Simulation summary

At the rev-vdW-DF2 level, CH2CH adsorbed on Ir(111) precovered with 3.9 CH3C per nm² (1.03 nm² cell) shows a smallest bond length between C of the adsorbate and Ir of the surface of 2.07 angstrom, an adsorbate C–H bond length of 1.10 angstrom and an intramolecular C–C bond length of the adsorbed species of 1.48 angstrom.